With r2SCAN+rVV10, we obtain for the etch step Br2(g) → Br (on a further H) + Br (on a further Si), with the surface's Si-Si and Si-H parted, which frees HBr, with the surface's Si-H formed (the first reaction of Br2 near the Si-Si back bond of (*Si)2SiBr2; once the site has reacted with 1 HBr) on Si(111) with one H on each top Si atom (1.15 nm² cell) a Br···Br separation in the transition state, a bond that is broken of 2.69 Å and a lower bound on ν‡, the imaginary frequency at the saddle point of 312 1/cm.
With r2SCAN+rVV10, we obtain for the etch step Br2(g) → Br (on 1 Ge) + Br (on 1 O) (Br2 breaking its Br-Br bond) on bare rutile GeO2(110) (1.07 nm² cell) (remark: may be too low, as electrons may enter the slab's coarsely sampled conduction band; sensitive to the slab's thickness) a TS bond distance of the Br–Br bond cleaved in the reaction of 2.85 Å.
Calculations on the etch step Br2(g) → Br (on 1 As) + Br (on 1 In) (Br2 breaking its Br-Br bond) on adsorbate-free InAs(110) (1.57 nm² cell) with r2SCAN+rVV10 (remark: the saddle may be that of another motion) yield a TS bond distance of the Br–Br bond cleaved in the reaction of 2.60 Å.